Calculated properties

* AgGaS₂ (silver gallium sulfide) (R-3m, #166): PET-OMat-S (machine-learned potential) bulk modulus 62 GPa; vs observed: AgGaS2 (I-42d): bulk modulus = 60 GPa (isothermal, static compression)
* PbSrTeO₆ (P312, #149), lattice parameters set to SrSnTeO₆ values: MACE-MPA-0 (machine-learned potential) bulk modulus 99 GPa
* PtCr₂WC (P4/mmm, #123), lattice parameters set to WCr₂PtN values: r2SCAN bulk modulus 235 GPa
* PtVSr₂O₆ (Fm-3m, #225): PET-OMAD-S (machine-learned potential) bulk modulus 171 GPa
* GaAlMn₂N (P4/mmm, #123): MACE-MPA-0 (machine-learned potential) bulk modulus 141 GPa
* ordered CrS₁.₅Se₀.₅ (P3m1, #156): PET-OMat-S+D3(BJ) (machine-learned potential) bulk modulus 56 GPa
* ZnNi₂Ti (P4/mmm, #123): HSE06 bulk modulus 153 GPa
* Cs4AuH3 (Fmmm), Fmm2 order: PET-OMat-S (machine-learned potential) bulk modulus 8 GPa
* GaZr₆N (R-3, #148): MACE-MPA-0 (machine-learned potential) bulk modulus 109 GPa
* AlCsSe₂ (C2/c, #15): PBEsol bulk modulus 15 GPa
* Hf5ZrSe3 (R3): r2SCAN bulk modulus 120 GPa
* Nb₅TiC₃ (R3, #146): PET-OMat-S (machine-learned potential) bulk modulus 200 GPa